Calculated properties

ZnSnO3 [C2/m] by SevenNet-0 (machine-learned potential) => volume 12.7 Å³/atom
ThTiB4 [Cmmm], C substituting for B (site 2 of 3), 3.12% C by GGA-PBEsol => density of states within about 0.4 eV of the Fermi level 0.303 states/eV per atom
CoNiAl2 [No. 123], (110) surface plane, film thickness 6.1 Å by GGA-PBEsol => magnetic moment 0.04 μB/atom
Sb4Se3Te3 [No. 12], two-dimensional crystal, 1-layer by HSE06 hybrid DFT => ionization potential 5.34 eV